Computed values

r2SCAN+rVV10 gives a gain peak (mostly the O-H stretch of hydrogen-bonded OH bonded to Si; the lower in wavenumber of 2 such) in the infrared difference spectrum (after less before, reacting groups only, field normal to the surface, 20 cm-1 line width) of the step O-H* + SiMe2(NMe2)2 → O-SiMe(NMe2)2* + CH4 on amorphous SiO2 with 4.1 OH per nm² (1.5 nm² cell) (remark: not checked against measurements; one small patch, and a learned potential made the glass; the product may have lower forms) an increase in I_IR per cell, reported as one line of the same peak amplitude of 490 km/mol. ωB97M-V//ωB97X-D3(BJ) predicts that the gas-phase dissociation IrH(PF3)4⁺ → Ir(PF3)4⁺ + H (remark: not checked against measurements) has an energy change on dissociation at 0 K of 2.35 eV. r2SCAN+rVV10 gives the MoOCl4/NiSi(010) adsorption system, bare substrate, Pnma axes with b < a and b < c (coverage 0.89 per nm², intact) (remark: the thin slab distorts; the surface is metastable, as it has a lower form; at best metastable, as a reacted form is lower in r2SCAN+rVV10) a largest Mo-O bond length change, adsorbed minus free molecule of 0.190 Å. HSE06 on r2SCAN geometries gives a Ga atom (bonded to 5 O at 1.87 to 2.02 Å) in gallium zinc oxide (amorphous, 2 Ga per 1 Zn) (defect-free, quenched sample 2) (remark: such values missed their lab check; a learned potential made the glass) a ⁷¹Ga C_Q of -10.4 MHz. DFT-PBEsol predicts that wurtzite Ga0.75Sc0.25N with 2.08% Gd on the cation sublattice (stress-free, one quasi-random Ga35Sc12GdN48 cell) (remark: not checked against measurements) has a cell length a of 3.281 Å and a unit-cell edge c of 5.208 Å. DFT-PBEsol gives wurtzite AlN with Cr on 25% of the cation sites (stress-free, one quasi-random Al36Cr12N48 cell, lowest unconstrained path found for polarization reversal in 48 formula units) (remark: not checked against measurements; a structure has almost no gap, so the k-mesh may be too coarse; an electronic state is unsure) an energy barrier for polarization reversal of 87.3 meV per formula unit. HSE06 on r2SCAN geometries gives an O atom (bonded to 2 In and 1 Zn; 2.71 Å from the defect) at an O vacancy holding one H (charge +1; as H on metal; the missing O was bonded to 1 Ga and 3 Zn; nearest metals Ga at 1.8 Å, Zn at 2.1 Å, Zn at 2.3 Å, Zn at 2.8 Å and Zn at 2.9 Å) in a-InGaZnO4 (cooling rate 270 K/ps) (remark: such values missed their lab check; a learned potential made the glass) a ¹⁷O quadrupolar coupling constant C_Q of 4.58 MHz. DFT-r2SCAN predicts that an In atom (bonded to 4 O; 3.89 Å from the defect) at interstitial H (charge -1; as a hydroxyl; nearest metals Zn at 2.5 Å, Ga at 2.6 Å, Zn at 2.6 Å, Zn at 2.6 Å and In at 2.7 Å) in a-InGaZnO (In:Ga:Zn = 3:1:2) (remark: not checked against measurements; a learned potential made the glass; it may ionize in a larger cell; metals trap two of the electrons, and in HSE06 such forms are almost never as stable as charge +1; includes a lasting rearrangement of the glass; without the cell's charged background, about 0.2 eV higher per unit of positive charge; with the core hole its sign may differ) has an initial-state In 1s binding energy relative to the average for indium in the defect-free film of 0.41 eV and an In 1s binding energy shift without final-state effects, relative to the same atom in the absence of the defect of -0.09 eV. DFT-r2SCAN gives an O atom (bonded to 3 In and 1 Zn; 3.20 Å from the defect) at interstitial H (charge -1; as a hydroxyl; nearest metals Zn at 2.6 Å, In at 2.6 Å, Zn at 3.0 Å, In at 3.0 Å and In at 3.2 Å) in a-InGaZnO (In:Ga:Zn = 5:1:3) (remark: such values missed their lab check; a learned potential made the glass; it may ionize in a larger cell; metals trap two of the electrons, and in HSE06 such forms are almost never as stable as charge +1; includes a lasting rearrangement of the glass) a ¹⁷O quadrupolar coupling constant C_Q of -2.27 MHz and an EFG asymmetry parameter η of 0.72. r2SCAN-D4//ωB97X-D3(BJ) predicts that the product complex of the gas-phase protolysis Pt(MeCp)(CH3)3 + N2H4 → Pt(NH2NH)(CH3)3 + MeCpH (singlet; MeCpH: 1-methylcyclopentadiene) (remark: not checked against measurements) has an enthalpy minus the summed enthalpies of the isolated reactants, all at 298 K of 42.3 kJ mol⁻¹. ωB97M-V//ωB97X-D3(BJ) predicts that C2H5Br → CH3CHBr + H (gas phase) (parent molecule: bromoethane) (remark: not checked against measurements) has a bond dissociation energy D_0 of 4.16 eV. DFT-HSE06 predicts that indium-site copper in cubic In2O3 (in its lowest form at each charge) (remark: the supercell may bias an open shell's anisotropy; not checked against measurements) has a formation energy change ΔE_form of the defect in charge state 0 for a -1.5% hydrostatic change in cell volume of -141 meV, a formation energy change ΔE_form of the defect in charge state 0 for a +1.5% hydrostatic change in cell volume of 132 meV, a formation energy relative to the unstrained crystal at -2% biaxial strain in the (001) plane, most stable orientation, defect charge 0 of -196 meV, a formation energy relative to the unstrained crystal at +2% biaxial strain in the (001) plane, most stable orientation, defect charge 0 of 177 meV, a formation energy at -1% strain under [110] uniaxial stress relative to the unstrained crystal, charge state 0, energetically most favourable orientation of -41 meV and a formation energy at +1% strain under [110] uniaxial stress relative to the unstrained crystal, charge state 0, energetically most favourable orientation of 22 meV. DFT-r2SCAN gives an O vacancy occupied by a single H atom in amorphous In-Ga-Zn-O (In:Ga:Zn = 3:1:1) (charge 0, with H bonded to Zn at 1.73 Å, In at 1.98 Å, and 2.72 Å from the nearest O) (remark: a learned potential made the glass) a Bader charge of the hydrogen atom of -0.50 e. optB88-vdW//rev-vdW-DF2 predicts that CH2C(CH2)NH2* → CH2C(CH2)NH* + H* on Cu(111) (remark: the same calculation in rev-vdW-DF2 missed its lab check) has a transition-state energy relative to the adsorbed reactant of 1.48 eV. DFT-r2SCAN predicts that an O atom (bonded to 2 Zr at 1.94 to 2.02 Å with an angle of 110°; 3.8 Å into the amorphous ZrO2 from the electrode's outer plane) in a stack of TiN(001)/a-ZrO2/TiN(001) MIM structure (remark: one small model of the interface; the stack has a lower, rebuilt form) has a Bader atomic charge Q_B(O) in the electronic ground state of -1.23 e and an on-site electron population difference, core-hole state minus ground state, in bands within ~1 eV of E_F of 0.00. optB88-vdW on rev-vdW-DF2 geometries gives an ordered monolayer of the alcohol C18H38O (R-OH → RO* + H*, R = octadecyl, H* on a surface anion) on adsorbate-free Cu2O(111) (remark: this kind of calculation missed its lab check; a non-stoichiometric surface may be more stable; at one density or more, not every molecule is bonded to the surface; at one density or more, protons moved, so the layer isn't quite the equation's product; at one density or more, includes a rearrangement of the surface) a coverage Γ with the lowest energy per adsorbed molecule (3.23 or 4.84) of 3.23 molecules/nm². PBEsol ΔSCF on r2SCAN geometries predicts that a defect pair of the hydrogen interstitial and a calcium monovacancy in α-CaF2 (charge -1, atom: Ca with 8 F at 2.25 to 2.41 Å, 3.8 Å from the defect) (remark: such values missed their lab check, which had only other elements) has a binding-energy shift of the Ca 2p photoemission peak from its position in the defect-free material of -0.68 eV. PBEsol on HSE06 geometries gives a defect pair of the copper interstitial and substitutional zinc in Si (charge +1, spin 1, about C3v symmetry, nucleus: Cu with 1 Zn at 2.34 Å and 6 Si at 2.55 to 2.58 Å, part of the defect, 2.58 Å from the atom with the most spin) (remark: not checked against measurements; the ground state is unsure; probably depends on the cell's size) a C_Q(⁶³Cu) of -0.35 MHz. DFT-PBEsol gives the clean α-Al2O3(0001) surface with an adsorbed Ru_6 cluster (unreacted with the surface) (remark: the same calculation in r2SCAN+rVV10 missed its lab check; the flat form isn't level) an energy of the heaped or upright form less the flat-lying form of 0.34 eV. PBEsol on HSE06 geometries predicts that hafnium-site copper in ordered Hf0.5Zr0.5O2 (space group Pc) (polar orthorhombic phase, Hf and Zr in alternate (001) planes, charge -2, spin 1/2, about C1 symmetry, nucleus: Hf with 7 O at 2.04 to 2.30 Å, 3.65 Å from the atom with the most spin) has a spin density integrated over the atom's Voronoi cell of 0.003 electrons. RPBE//rev-vdW-DF2 predicts that SiH2 adsorbed on Ir(111) (remark: the same calculation in rev-vdW-DF2 missed its lab check) has an energy of formation from SiH4(g) and H2(g) of -1.22 eV. RPBE gives the MnP-type NiSi(010) / 4 atomic planes of hcp Ru(0001) / MnP-type NiSi(010) junction (listed from the bottom up, matched at 3:13:3 surface cells, strained by up to 2.8%, each crystal's close-packed rows turned from the last one's by 3° then 3°) (remark: the same calculation in r2SCAN missed its lab check; an idealized interface; a lower structure may exist) an adhesion energy W_ad between the Ru film and the top NiSi of 3.48 J/m^2. ωB97M-V//ωB97X-D3(BJ) gives the gas-phase dissociative ionization e⁻ + TaO(NH2)2 → TaO(NH2) + NH2⁺ + 2 e⁻ (remark: not checked against measurements; spin-contaminated) a thermochemical onset at 0 K of 15.72 eV. DFT-HSE06 predicts that H interstitial in 2:2:1 (In:Ga:Zn) amorphous In-Ga-Zn oxide (mean over 3 sites with 2 In + 1 Ga around the hydroxyl's O, Fermi level at the conduction band minimum, against ½H2) (remark: a learned potential made the glass; not checked against measurements) has a formation energy in charge state +1 of -0.40 eV.